Simulation summary

Task: estimate the r2SCAN+rVV10 result for the reaction Al-O-H* + Sn(NMe2)4 → Al-O-Sn(NMe2)3* + HNMe2 (next cycle's ligand exchange; following O-H* + AlMe3 → O-AlMe2* + CH4 and then O-AlMe2* + H2O → O-AlMe(OH)* + CH4 and then O-AlMe(OH)* + H2O → O-Al(OH)2* + CH4; the grafted Al is bonded to one O and one OH of the surface) on α-cristobalite SiO2(101) with 4.9 single silanols per nm² (1.63 nm² cell) (remark: the starting surface has a lower form).
Answer: d(Sn–O) of the new bond in the product 1.98 angstrom